LaYO3 (R-3)
functional: DFT (r2SCAN)
formation enthalpy: -3.73 eV atom⁻¹